First-principles data

Task: estimate the ωB97X-D3(BJ) result for gaseous Ga(CH3CH2O)(CH3)2.
Answer: permanent dipole moment 1.61 D

Task: estimate the DD-r2SCAN result for N on O's site next to a vacancy of O in monoclinic HfO2 [P21/c] (on the O site with 4 Hf neighbours at a mean 2.20 Å and the O site with 4 Hf neighbours at a mean 2.20 Å, net spin 1 μB at charge 0 and 0 μB at charge -1, in a metastable form at charge 0) (remark: such values missed their lab check).
Answer: vertical optical emission energy, conduction band to defect, charge 0 before capture 1.11 eV and vertical optical transition energy for electron ionization at q = -1 3.07 eV

Q: What does r2SCAN+rVV10//rev-vdW-DF2 give for (CH3)3CNH2* → CH3C(CH2)(CH3)NH2* + H* on Rh(111) at a MeCp precoverage of 1.9 nm⁻² (1.57 nm² cell) (remark: the same calculation in rev-vdW-DF2 missed its lab check on clean surfaces' barriers; the slab's lower magnetic state isn't used)?
A: The barrier height from the adsorbed reactant to the transition state is 0.78 eV.

Task: estimate the r2SCAN on PBEsol geometries result for randomly placed Ru atoms on Ni sites in orthorhombic NiSi [Pnma] (12.0 per 100 lattice sites, or 24% of the Ni sites) (remark: a cell changed shape, which a film might not allow).
Answer: approx. Ni share of PDOS(EF) 58 %, approx. Si share of PDOS(EF) 13 % and approx. Ru share of PDOS(EF) 29 %

Task: estimate the transition-state theory on HSE06-D3(BJ)//r2SCAN+rVV10 result for the etch step (*O)3SiF + HF(g) + H2O(g) → (*O)2SiF2 + *OH + H2O(g) (HF breaking the Si-O back bond, with H2O as the proton's relay; once the site has reacted with 1 HF) on dehydroxylated α-quartz SiO2(0001) with siloxane bridges (1.44 nm² cell) (remark: r2SCAN+rVV10 missed its lab check on barriers; the products lie above the transition state).
Answer: log10 k (k in s⁻¹, reaction from the adsorbed state, 25 °C) -0.3, log10 k (k in s⁻¹, reaction from the adsorbed state, 250 °C) 4.6 and log10 k (k in s⁻¹, reaction from the adsorbed state, 600 °C) 7.1

Task: estimate the HSE06 result for C_O+H near the a-SiO2/a-InGaZnO4 interface (model 2) (3.4 Å into the amorphous InGaZnO4 from interface 2) (remark: one site in one model; includes a wider rearrangement of the stack; an unsure charge correction; its depth differs with its charge; the passivant doesn't stay bonded at the defect; not checked against measurements).
Answer: binding energy of H relative to interstitial H at 5.0 Å into the amorphous InGaZnO4, positive for bound, EF at the a-InGaZnO4 VBM 0.11 eV and H dissociation energy to interstitial H 5.0 Å into a-InGaZnO4, EF at mid-gap of a-InGaZnO4 0.11 eV

Task: estimate the PBE0-D3(BJ) on r2SCAN+rVV10 geometries result for one He atom in amorphous phase of In2O3 (at one cell's bottleneck, in a ring of 5 In and 5 O atoms, centred 1.41 Å from the nearest atom of the undisturbed glass, closest contact He to O 2.04 Å) (remark: not checked against measurements; a learned potential made the glass; bonds of the glass change).
Answer: activation energy of permeability (peak of the lowest-barrier path across the glass, gas-phase reference) 1.63 eV and percolation barrier for diffusion through the glass, measured from the deepest site 1.19 eV

Task: estimate the HSE06 (relaxed in HSE06) + transition-state theory with r2SCAN prefactors result for O-site vacancy in 1:5 In:Ga amorphous oxide (cation atomic ratio) (180-atom sample no. 3) (remark: a learned potential made the glass; not checked against measurements; corrected for the glass's own relaxation).
Answer: log10 D0 (cm²/s), q = +2, 100–400 °C -1.3

Q: What does HSE06 on r2SCAN geometries give for an O atom (bonded to 2 In and 2 Ga; 3.56 Å from the defect) at an O vacancy holding one H (charge -1; as H on metal; the missing O was bonded to 3 In and 1 Ga; nearest metals Ga at 1.7 Å, In at 2.0 Å, In at 2.4 Å, In at 2.7 Å and In at 2.9 Å) in amorphous indium-gallium oxide (1:1 In:Ga) (remark: such values missed their lab check; a learned potential made the glass; the structure isn't a minimum in HSE06; it may ionize in a larger cell; metals trap two of the electrons, and in HSE06 such forms are almost never as stable as charge +1; the sign means little, as η is near 1)?
A: The C_Q(¹⁷O) is -2.07 MHz.

Q: What does DD-RSH-CAM give for Ag at an interstitial site (Ag_i) in wurtzite BeO (remark: a lower state may be missing; the carriers may be the host's own; less sure for a partly filled d or f shell; a charge may not be stable; the host's gap may be too wide; this method missed its lab check)?
A: The (+3/+2) level relative to the valence band maximum is 1.02 eV and the (+3/+2) level's depth below the conduction band minimum is 10.64 eV.

Q: What does r2SCAN+rVV10 give for a single cobalt adatom at an A-type step, with its square microfacet, on Os(0001)?
A: The relative energy of the lower-edge step site (terrace = 0) is -1.187 eV.

Q: What does RPBE on r2SCAN geometries give for Sn incorporated on the Rh sublattice (Sn_Rh) in orthorhombic RhSi [Pnma] (remark: not checked against measurements)?
A: The solution energy of Sn relative to bulk Sn and bulk Rh is 3.28 eV.